Computed values

CrPt2Ni2 (No. 12) by PBEsol+SOC (remark: not the ground state) -> average DOS within approximately ±0.2 eV of the Fermi level 1.475 states/eV per atom, largest local spin magnetic moment μ_spin 1.807 μB, maximum absolute local orbital moment 0.039 μB
AgYAl4 (Immm) by SG4 -> average DOS within approximately ±0.2 eV of the Fermi level 0.404 states/eV per atom
MoNi5 (No. 65) by r2SCAN+rVV10 -> average DOS within approximately ±0.2 eV of the Fermi level 0.870 states/eV per atom
Ca2Ga2In (Immm) by r2SCAN+SOC -> average DOS within approximately ±0.2 eV of the Fermi level 0.558 states/eV per atom
HgZnGe2Bi4 (No. 82) by PBEsol+D3(BJ) -> average DOS within approximately ±0.2 eV of the Fermi level 0.158 states/eV per atom
W3VCN (No. 44), +3% equibiaxial strain in (010), other strain components zero by rev-vdW-DF2 -> average DOS within approximately ±0.2 eV of the Fermi level 0.443 states/eV per atom
SrNi2B2N (No. 139) by TM -> average DOS within approximately ±0.2 eV of the Fermi level 0.526 states/eV per atom
HfTi2Cr (Immm) by DFT (PBEsol) -> average DOS within approximately ±0.2 eV of the Fermi level 1.149 states/eV per atom, average electron speed at the Fermi level 2.732 10⁵ m/s
SrLaAg2Sn2 (No. 164), in the SrLaAg2Ge2 lattice by HSE06 hybrid DFT (remark: doubtful: it relaxed to a cell whose proportions differ from the given one's by over 8%) -> average DOS within approximately ±0.2 eV of the Fermi level 0.465 states/eV per atom
epsilon-Cu3Sn (No. 59), +1.6% equibiaxial strain in (001), other strain components zero by r2SCAN-L -> average DOS within approximately ±0.2 eV of the Fermi level 0.270 states/eV per atom
Al4NPAs2 (No. 111) by DFT-LDA -> average DOS within approximately ±0.2 eV of the Fermi level 0.027 states/eV per atom, Hill shear modulus 52.83 GPa, Young's modulus (Voigt–Reuss–Hill average) 134.0 GPa, elastic tensor component C11 145.8 GPa, elastic tensor component C12 71.58 GPa, elastic tensor component C13 72.21 GPa
face-centered cubic palladium, uniaxial ε_[111] = +1.6%, ε_⊥ = 0 by HSE06 hybrid DFT -> average DOS within approximately ±0.2 eV of the Fermi level 1.508 states/eV per atom, average electron speed at the Fermi level 3.721 10⁵ m/s, energy relative to the unstrained structure 2.783 meV per atom, uniaxial stress (tension positive) 3.602 GPa
Sc2Ni2GeSi (No. 187) by mBEEF (remark: doubtful) -> average DOS within approximately ±0.2 eV of the Fermi level 0.426 states/eV per atom
Y2N (No. 166) by rVV10 -> average DOS within approximately ±0.2 eV of the Fermi level 0.994 states/eV per atom
MgPt5P (No. 123) by vdW-DF-C09 -> average DOS within approximately ±0.2 eV of the Fermi level 0.412 states/eV per atom
Ga2GeTe4 (No. 12), in the Sc2GeTe4 lattice by DFT-LDA -> average DOS within approximately ±0.2 eV of the Fermi level 0.421 states/eV per atom